| compound | system | functional | remark | onset of the O K-edge absorption (where the cross-section reaches 0.25 Mb) [eV] | centroid of the O K-edge absorption (over 528 to 548 eV) [eV] | peak energy of the O K-edge absorption (1st of 2 peaks) [eV] | peak energy of the O K-edge absorption (2nd of 2 peaks) [eV] |
|---|---|---|---|---|---|---|---|
| melt-quenched amorphous InGaZnO4 (quench rate 3 K/ps) | O atom (neighbours Ga at 1.94 Å (which has 5 O), In at 2.08 Å (5 O), In at 2.20 Å (6 O), In at 2.24 Å (6 O)), pristine, quenched model 4, 1 eV broadening, energies calibrated against the measured ZnO peak | LAK with a full core hole on r2SCAN geometries | such values missed their lab check; a learned potential made the glass | 532.01 | 538.58 | 534.3 | 540.2 |